{"compound": "monoclinic Sn4Sb3", "space_group": "C2/m", "method": "r2SCAN+rVV10", "volumetric mass density [g/cm³]": 6.94, "signed distance to the hull of all other phases (positive above) [meV atom⁻¹]": 27, "cohesive energy [eV/atom]": 3.16, "density of states at the Fermi level [per eV per atom]": 0.43}
{"compound": "trigonal NiHf4P2Te2", "space_group": "P-3m1", "method": "r2SCAN+rVV10", "volumetric mass density [g/cm³]": 9.48, "signed distance to the hull of all other phases (positive above) [meV atom⁻¹]": 153, "cohesive energy [eV/atom]": 5.84, "density of states at the Fermi level [per eV per atom]": 0.39}
{"compound": "orthorhombic PdCaSr", "space_group": "Pnma", "method": "DFT-PBE", "volumetric mass density [g/cm³]": 4.28, "signed distance to the hull of all other phases (positive above) [meV atom⁻¹]": 4, "cohesive energy [eV/atom]": 2.93, "density of states at the Fermi level [per eV per atom]": 0.43}
{"compound": "monoclinic SnK2I4", "space_group": "C2/m", "method": "DFT-r2SCAN", "volumetric mass density [g/cm³]": 3.39, "signed distance to the hull of all other phases (positive above) [meV atom⁻¹]": 14, "cohesive energy [eV/atom]": 2.62}
{"compound": "monoclinic K4Ge3Te6", "space_group": "C2", "method": "DFT-r2SCAN", "volumetric mass density [g/cm³]": 4.08, "signed distance to the hull of all other phases (positive above) [meV atom⁻¹]": 20, "cohesive energy [eV/atom]": 2.90}
{"compound": "tetragonal AlCuLi2As2", "space_group": "P-4m2", "method": "DFT-r2SCAN", "volumetric mass density [g/cm³]": 4.26, "signed distance to the hull of all other phases (positive above) [meV atom⁻¹]": 38, "cohesive energy [eV/atom]": 3.29}
{"compound": "ZrNiAl-type AlPdY", "method": "DFT-r2SCAN", "volumetric mass density [g/cm³]": 6.19, "signed distance to the hull of all other phases (positive above) [meV atom⁻¹]": 16, "cohesive energy [eV/atom]": 4.84, "density of states at the Fermi level [per eV per atom]": 0.66}
{"compound": "orthorhombic Bi2O2S", "space_group": "Cmce", "method": "r2SCAN+rVV10", "volumetric mass density [g/cm³]": 9.11, "signed distance to the hull of all other phases (positive above) [meV atom⁻¹]": -45, "cohesive energy [eV/atom]": 3.89}
{"compound": "orthorhombic AlBa4Si3", "space_group": "Amm2", "method": "DFT-r2SCAN", "volumetric mass density [g/cm³]": 4.12, "cohesive energy [eV/atom]": 3.68, "density of states at the Fermi level [per eV per atom]": 0.514}
{"compound": "Si7AsH7", "space_group": "Pm", "method": "r2SCAN+rVV10", "volumetric mass density [g/cm³]": 1.84, "signed distance to the hull of all other phases (positive above) [meV atom⁻¹]": 50, "cohesive energy [eV/atom]": 3.51}
{"compound": "LiNbO3-type FeGaO3", "space_group": "R3c", "method": "DFT-r2SCAN", "volumetric mass density [g/cm³]": 5.85, "signed distance to the hull of all other phases (positive above) [meV atom⁻¹]": 41, "cohesive energy [eV/atom]": 5.05, "experiment": "FeGaO3 (phase not stated): density = 5.53 g/cm³ (Ga(2-x)Fe(x)O3 with x about 1, orthorhombic)"}
{"compound": "CsLi(N3)2", "space_group": "Cmcm", "method": "r2SCAN+rVV10", "volumetric mass density [g/cm³]": 2.50, "signed distance to the hull of all other phases (positive above) [meV atom⁻¹]": 70, "cohesive energy [eV/atom]": 4.08}
{"compound": "rhombohedral W2PSe4Cl3", "space_group": "R3", "method": "r2SCAN+rVV10", "volumetric mass density [g/cm³]": 5.53, "signed distance to the hull of all other phases (positive above) [meV atom⁻¹]": 20, "cohesive energy [eV/atom]": 4.21}
{"compound": "LiSbO3", "space_group": "Pnna", "method": "DFT-r2SCAN", "volumetric mass density [g/cm³]": 5.42, "signed distance to the hull of all other phases (positive above) [meV atom⁻¹]": -51, "cohesive energy [eV/atom]": 4.38}
{"compound": "tetragonal Cu2YGe2", "space_group": "I4/mmm", "method": "r2SCAN+rVV10", "volumetric mass density [g/cm³]": 7.27, "signed distance to the hull of all other phases (positive above) [meV atom⁻¹]": -50, "cohesive energy [eV/atom]": 4.72, "density of states at the Fermi level [per eV per atom]": 0.22}
{"compound": "cubic ZnCu2Li", "space_group": "Fm-3m", "method": "DFT-PBEsol", "volumetric mass density [g/cm³]": 6.91, "density of states at the Fermi level [per eV per atom]": 0.29}
{"compound": "monoclinic KIrS2O8", "space_group": "C2/m", "method": "DFT-r2SCAN", "volumetric mass density [g/cm³]": 4.31, "signed distance to the hull of all other phases (positive above) [meV atom⁻¹]": -12, "cohesive energy [eV/atom]": 4.47}
{"compound": "rhombohedral Pd3Ba4Si2P3", "space_group": "R3", "method": "DFT-r2SCAN", "volumetric mass density [g/cm³]": 5.81, "signed distance to the hull of all other phases (positive above) [meV atom⁻¹]": 98, "cohesive energy [eV/atom]": 4.25, "density of states at the Fermi level [per eV per atom]": 0.30}
{"compound": "Pd3CdPb2", "space_group": "P6/mmm", "method": "DFT-r2SCAN", "volumetric mass density [g/cm³]": 10.85, "signed distance to the hull of all other phases (positive above) [meV atom⁻¹]": 67, "cohesive energy [eV/atom]": 3.45, "density of states at the Fermi level [per eV per atom]": 0.68}
{"compound": "hexagonal RuMnP", "space_group": "P-62m", "method": "DFT-PBE", "volumetric mass density [g/cm³]": 7.84, "signed distance to the hull of all other phases (positive above) [meV atom⁻¹]": 15, "cohesive energy [eV/atom]": 5.20, "density of states at the Fermi level [per eV per atom]": 0.61}
{"compound": "rhombohedral InYS2", "space_group": "R-3m", "method": "DFT-PBE", "volumetric mass density [g/cm³]": 4.28, "signed distance to the hull of all other phases (positive above) [meV atom⁻¹]": 27, "cohesive energy [eV/atom]": 4.59}
{"compound": "tetragonal BeMoSi", "space_group": "P4/nmm", "method": "DFT-r2SCAN", "volumetric mass density [g/cm³]": 5.68, "cohesive energy [eV/atom]": 4.52, "density of states at the Fermi level [per eV per atom]": 0.595}
{"compound": "cubic RhCaAs", "space_group": "P2_13", "method": "DFT-PBE", "volumetric mass density [g/cm³]": 5.50, "signed distance to the hull of all other phases (positive above) [meV atom⁻¹]": 30, "cohesive energy [eV/atom]": 4.37, "density of states at the Fermi level [per eV per atom]": 0.24}
{"compound": "rhombohedral Sn2RbSb2", "space_group": "R-3m", "method": "r2SCAN+rVV10", "volumetric mass density [g/cm³]": 5.46, "signed distance to the hull of all other phases (positive above) [meV atom⁻¹]": 34, "cohesive energy [eV/atom]": 2.93, "density of states at the Fermi level [per eV per atom]": 0.44}